Computed values

With HSE, we obtain for AgLaPt2Al2 in P-3m1, #164 a volume per atom of 19 Å³/atom.
Calculations on Mn7Pd9 in I4/mmm, #139 with BEEF-vdW (remark: not the ground state) yield a DOS within ~0.4 eV of E_F of 0.428 states/eV per atom, a spin polarization near the Fermi level of -32.87 % and a largest local magnetic moment (spin contribution) of 4.036 Bohr magnetons.
With GGA-PBEsol, we obtain for LuScSi in I4/mmm a DOS within ~0.2 eV of E_F of 1.209 states/eV per atom.
Calculations on Cs3RbNa2BiAs in P3m1, #156 with HSE yield a calculated direct gap E_g,dir of 0.545 eV.
Calculations on Sn4GeTe5 in I4, #79 with HSE yield a calculated direct gap E_g,dir of 0.759 eV.
With HSE, we obtain for Zr5Co in Cmmm, #65 a DOS within ~0.2 eV of E_F of 0.875 states/eV per atom.
With GGA-PBEsol, we obtain for TiMo3 in Immm, #71 a DOS within ~0.2 eV of E_F of 0.687 states/eV per atom.
Calculations on IrGa4Al in I4/mcm, #140 with PET-MAD-S 1.6 (machine-learned potential) yield a formation enthalpy of -0.4 eV per atom.